Computed values

Task: estimate the PBE0-D3(BJ) result for gaseous [Ti(CF3)4]2 (remark: a species has a lower, rearranged form).
Answer: μ 0.68 D, energy of the highest occupied molecular orbital -8.89 eV, calculated HOMO-LUMO energy gap 5.64 eV, ZPE correction to the electronic energy 288.1 kJ mol⁻¹, S⦵(298 K) 891 J/(mol K) and harmonic ν̃ of the most intense IR band 1261 1/cm

Q: What does ωB97M-V/SMD//B3LYP-D4 with 12 explicit outer waters give for the aqueous [In(C₅HF₆O₂)(H₂O)₄]²⁺ ion (octahedral, singlet, ligand bound by 2 carbonyl O; ligand, in any protonation state: hexafluoroacetylacetonate)?
A: The combined IAO charge of all outer-sphere H2O molecules is 0.73 e.

Task: estimate the DFT-r2SCAN result for a Ga atom (bonded to 4 O; 3.90 Å from the defect) at interstitial H (charge -1; as a hydroxyl; nearest metals Ga at 2.4 Å, Ga at 2.5 Å, In at 2.6 Å, Ga at 2.7 Å and In at 2.9 Å) in non-crystalline In–Ga–Zn oxide with [In]:[Ga]:[Zn] = 1:4:1 (remark: such values missed their lab check; a learned potential made the glass; metals trap two of the electrons, and in HSE06 such forms are almost never as stable as charge +1; includes a lasting rearrangement of the glass).
Answer: nuclear quadrupole coupling constant C_Q of ⁷¹Ga 21.7 MHz and asymmetry η_Q of the quadrupole coupling tensor 0.48

Task: estimate the LAK on r2SCAN geometries result for an O atom (bonded to 2 In and 1 Ga; 2.79 Å from the defect) at an O vacancy (charge 0; the missing O was bonded to 1 In and 3 Zn; nearest metals Zn at 1.5 Å, Zn at 1.6 Å, In at 2.0 Å, Zn at 3.1 Å and Ga at 3.6 Å) in amorphous In-Ga-Zn oxide (In:Ga:Zn = 2:1:2) (remark: such values missed their lab check; a learned potential made the glass).
Answer: ¹⁷O quadrupole coupling C_Q (eQV_zz/h) 5.15 MHz